When a nitrogen–nitrogen defect pair (N_O–N_O) in theta-Al2O3 (charge +1, spin 1/2, on the O site with 3 Al at a mean 1.79 Å and the O site with 3 Al at a mean 1.79 Å, about C2h symmetry, nucleus: Al with 3 O at 1.73 to 1.76 Å and 1 N at 1.99 Å, 1.99 Å from the atom with the most spin, mean of 4 alike) is calculated with r²SCAN on HSE06 geometries (remark: this charge is never the stable one; the isotropic part lacks core polarization), the isotropic hyperfine parameter a for ²⁷Al is 45.7 MHz and the b(²⁷Al) = (A_∥ − A_iso)/2 is 7.15 MHz.

We ran HSE on a mercury dopant on an aluminum site (Hg_Al) in AlN (charge 0, spin 1/2, about C3v symmetry, nucleus: Al with 4 N at 1.89 to 1.90 Å, 2.78 Å from the atom with the most spin) (remark: the isotropic part lacks core polarization) and found that its isotropic hyperfine parameter a for ²⁷Al is 3.58 MHz and its b(²⁷Al) = (A_∥ − A_iso)/2 is 0.33 MHz.

When an aluminum–hydrogen defect pair (Al_Ti–H_i) in tetragonal SrTiO3 (charge +1, spin 1/2, about C1 symmetry, nucleus: Al with 6 O at 1.85 to 2.06 Å and 1 H at 2.06 Å, part of the defect, 1.89 Å from the atom with the most spin) is calculated with r²SCAN on HSE06 geometries (remark: some of the distortion may be the host's own; the isotropic part lacks core polarization), the isotropic hyperfine parameter a for ²⁷Al is -22.4 MHz and the b(²⁷Al) = (A_∥ − A_iso)/2 is -0.51 MHz.

We ran PBEsol on HSE06 geometries on an aluminum–titanium defect pair (Al_Zr–Ti_Hf) in ordered Hf0.5Zr0.5O2 (space group Pc) (polar orthorhombic phase, Hf and Zr in alternate (001) planes, charge 0, spin 1/2, about C1 symmetry, nucleus: Al with 6 O at 1.92 to 1.98 Å, part of the defect, 1.97 Å from the atom with the most spin) (remark: a lower, rearranged state exists; the isotropic part lacks core polarization) and found that its isotropic hyperfine parameter a for ²⁷Al is -21.0 MHz and its b(²⁷Al) = (A_∥ − A_iso)/2 is 0.67 MHz.

When an aluminum–beryllium defect pair (Al_Ga–Be_Ga) in beta-Ga2O3 (space group C2/m) (charge +1, spin 1, on the Ga site with 4 O at a mean 1.84 Å and the Ga site with 6 O at a mean 2.00 Å, about C1 symmetry, nucleus: Al with 6 O at 1.89 to 2.00 Å, part of the defect, 4.58 Å from the atom with the most spin) is calculated with PBEsol on HSE06 geometries (remark: the isotropic part lacks core polarization), the isotropic hyperfine parameter a for ²⁷Al is -0.34 MHz and the b(²⁷Al) = (A_∥ − A_iso)/2 is 0.14 MHz.

We ran r²SCAN on HSE06 geometries on an aluminum–magnesium defect pair (Al_Si–Mg_Si) in 4H-SiC (4H polytype, charge 0, spin 3/2, on the hexagonal site of Si and the quasi-cubic site of Si, about Cs symmetry, nucleus: Al with 4 C at 1.96 to 1.99 Å, part of the defect, 1.96 Å from the atom with the most spin) (remark: the isotropic part lacks core polarization) and found that its isotropic hyperfine parameter a for ²⁷Al is -8.61 MHz and its b(²⁷Al) = (A_∥ − A_iso)/2 is 1.07 MHz.

We ran HSE on an aluminum–hydrogen defect pair (Al_Ti–H_i) in anatase (TiO2) (charge +1, spin 1/2, about Cs symmetry, nucleus: Al with 6 O at 1.84 to 1.98 Å, part of the defect, 1.92 Å from the atom with the most spin) (remark: a lower, rearranged state exists; the isotropic part lacks core polarization) and found that its isotropic hyperfine parameter a for ²⁷Al is -19.9 MHz and its b(²⁷Al) = (A_∥ − A_iso)/2 is 1.16 MHz.

We ran DD-PBE0 on HSE06 geometries on an aluminum–aluminum defect pair (Al_Hf–Al_Hf) in m-HfO2 (charge -1, spin 1/2, about C1 symmetry, nucleus: Al with 4 O at 1.84 to 1.88 Å, part of the defect, 2.62 Å from the atom with the most spin) (remark: this charge is never the stable one; the isotropic part lacks core polarization) and found that its isotropic hyperfine parameter a for ²⁷Al is -12.6 MHz and its b(²⁷Al) = (A_∥ − A_iso)/2 is 0.34 MHz.